Simulation summary

With r²SCAN, we obtain for SrLa2Ta2N6 (I4/mmm) a c_v at 298 K of 0.273 J/g·K. With r2SCAN+U, we obtain for Ca2W3O8 (Cm) a c_v at 298 K of 0.321 J/g·K. With r2SCAN+U, we obtain for Ba2CoInO5 (P2_1) a c_v at 298 K of 0.361 J/g·K. With r2SCAN+rVV10, we obtain for BaV2O2F8 (P-1) a c_v at 298 K of 0.605 J/g·K. Calculations on Na4Li5(BO3)3 (C2/c) with r²SCAN yield a c_v at 298 K of 1.17 J/g·K. With r2SCAN+U, we obtain for LiCoF4 (P21/c) a c_v at 298 K of 0.869 J/g·K. With r²SCAN, we obtain for Cs4CaMg3F12 (R-3m) a c_v at 298 K of 0.504 J/g·K. Calculations on palladium(II) diphosphate (Pd2P2O7) (C2/c) with r²SCAN yield a c_v at 298 K of 0.462 J/g·K. Calculations on SrAl2O(BO3)2 (R-3c) with r²SCAN yield a c_v at 298 K of 0.672 J/g·K. With r²SCAN, we obtain for HoVO4 (I41/a) a c_v at 298 K of 0.394 J/g·K. With r2SCAN+U, we obtain for Cr2O(PO4) (C2/c) a c_v at 298 K of 0.623 J/g·K. With r²SCAN, we obtain for ordered Hf0.875Zr0.125O2 (P1) a c_v at 298 K of 0.283 J/g·K. Calculations on GaGeAsS (P3m1) with r2SCAN+rVV10 yield a c_v at 298 K of 0.366 J/g·K. With r²SCAN, we obtain for BaGa4O7 (Pmn2_1) a c_v at 298 K of 0.428 J/g·K. With r²SCAN, we obtain for Ba2Ru3O8 (C2/m) a c_v at 298 K of 0.363 J/g·K. With r2SCAN+U+rVV10, we obtain for titanium(III) oxide chloride (TiOCl) (Pmmn) a c_v at 298 K of 0.621 J/g·K. Calculations on TlTbTe2 (R-3m) with r2SCAN+rVV10 yield a c_v at 298 K of 0.159 J/g·K. With r²SCAN, we obtain for SmOF (Pnma) a c_v at 298 K of 0.341 J/g·K. Calculations on Ba3Al2F12 (Pnnm) with r²SCAN yield a c_v at 298 K of 0.508 J/g·K. Calculations on monosodium cyanamide (NaCN2H) (Pbcm) with r²SCAN yield a c_v at 298 K of 1.23 J/g·K. Calculations on oxovanadium(IV) hydroxide (VO(OH)2) (C2/c) with r2SCAN+U+rVV10 yield a c_v at 298 K of 0.784 J/g·K. With r²SCAN, we obtain for Be3(PO4)2·2H2O (C2/c) a c_v at 298 K of 0.974 J/g·K. With r²SCAN, we obtain for Ba2YInO5 (Cmc2_1) a c_v at 298 K of 0.346 J/g·K. Calculations on LaAg3S3 (R-3) with r²SCAN yield a c_v at 298 K of 0.298 J/g·K. With r²SCAN, we obtain for caesium hexafluorosilicate (Cs2SiF6) (Fm-3m) a c_v at 298 K of 0.442 J/g·K. With r²SCAN, we obtain for CdZnSi2P4 (I-4) a c_v at 298 K of 0.470 J/g·K. With r2SCAN+rVV10, we obtain for antifluorite disodium selenide (Fm-3m) a c_v at 298 K of 0.573 J/g·K. With r²SCAN, we obtain for BaNd2ZnS5 (I4/mcm) a c_v at 298 K of 0.322 J/g·K. Calculations on K2MnSe2 (Ibam) with r2SCAN+rVV10 yield a c_v at 298 K of 0.413 J/g·K. With r²SCAN, we obtain for CaAg2ZnF8 (P-1) a c_v at 298 K of 0.559 J/g·K. Calculations on Y3CuGeSe7 (P63) with r²SCAN yield a c_v at 298 K of 0.299 J/g·K. With r²SCAN, we obtain for Na3Eu(CO3)3 (Ama2) a c_v at 298 K of 0.663 J/g·K.